Crystal; Symmetry; Case; Method; Workfunction [eV]
PrCr2Si2C; No. 123; (102) facet; DFT-PBEsol; 4.01